Simulation summary

We ran r²SCAN on one impact of a neutral 25 eV H atom on pristine Si(100) in the p(2×2) asymmetric-dimer structure (incident along the normal, on a line that passes 1.79 Å from Si at the top and 0.84 Å from Si 1.4 Å below the top, slab at 0 K) (remark: not checked against measurements; the pseudopotentials make the closest collision's repulsion too low; a longer run might end differently; one trajectory, not a mean; too near zero to tell its sign) and found that its E_final − E_initial (relaxed slab + outgoing species at rest vs. untouched slab + free projectile) is 0.19 eV.
We ran r²SCAN on one impact of a neutral 25 eV He atom on bare W(100) (incident along the normal, on a line that passes 0.81 Å from W at the top and 1.67 Å from W 1.5 Å below the top, slab at 0 K) (remark: not checked against measurements; one trajectory, not a mean; too near zero to tell its sign) and found that its E_final − E_initial (relaxed slab + outgoing species at rest vs. untouched slab + free projectile) is -0.11 eV.